Formula, Symmetry, System, Theory, Heat of formation [eV per atom]
TiPBr, P3m1, "sheet, 1 layer", rVV10, -0.85